formula; space group; system; theory; remark; result
ZnHgTeSe; Cm; -; DFT (r2SCAN); -; lowest zone-center optical phonon frequency (negative if imaginary) 17.79 1/cm
SeAs2O6F2; P-3; -; r²SCAN+D3(BJ); -; formation enthalpy -1.19 eV/atom
Ba₂Sr₂As₂O; I4/mmm; cell parameters taken from Ba₂Ca₂As₂O; r²SCAN0; doubtful; calculated Eg^dir 1.819 eV
NiZrF₆; R3̄; -; PBEsol+SOC; -; "maximum site-projected spin moment 1.710 Bohr magnetons; largest orbital moment magnitude on any atom 0.167 Bohr magnetons"
MgCdZnS₃; Imm2; -; DFT (r2SCAN); -; calculated Eg 2.49 eV
BaHfSb₂O₈; C2/m; -; DFT (PBEsol); -; electron effective mass 0.45 m0
YZr₂N₃; P3̄m1; -; vdW-DF3-opt2; -; average DOS within approximately ±0.2 eV of the Fermi level 0.274 states/eV per atom
CsHO; Cmc2₁; (001)-plane biaxial strain: +1.5%; DFT (PBEsol); -; volume 17.7 A^3/atom
Cs₂GaScO₄; P2/m; -; DFT (PBEsol); -; B0 105 GPa
KRb3SeSO6; P3m1; -; DFT (PBEsol); -; "average high-frequency dielectric constant 2.626; n∞ (orientational average) 1.621; birefringence Δn (ne − no) -0.040"
HfPdCuSn; F4̄3m; -; DFT (PBEsol); -; B0 152 GPa
HfRu₄VN₆; P3m1; -; DFT (PBEsol); -; volume 9.8 A^3/atom